First-principles data

Within DFT (r2SCAN), a (101̄0)-oriented surface of Y₂Pt₃Cu intermetallic (P6₃/mmc) (9.4 Å film) is found to have an average DOS within approximately ±0.2 eV of the Fermi level of 0.510 states/eV per atom. Within DFT (LDA), the neutral Ba vacancy (V_Ba) (site 1 of 2) in barium tantalum tin oxide (Ba₃TaSn₂O₉) (P2/m) (30-atom cell, from the pure elements) (remark: doubtful: it includes the strain energy of another functional's geometry) is found to have a defect formation energy of 5.43 eV. A (001)-oriented surface of yttrium ruthenium phosphide (YRu₄P₂) (P4₂/mnm) (7.5 Å film) was studied in HSE12s, where its average DOS within approximately ±0.2 eV of the Fermi level equals 0.704 states/eV per atom. Ra₂TeF₂ (I4/mmm) was studied in DFT (r2SCAN), where its lattice parameter along the a axis equals 4.505 Å and its cell length c equals 14.42 Å.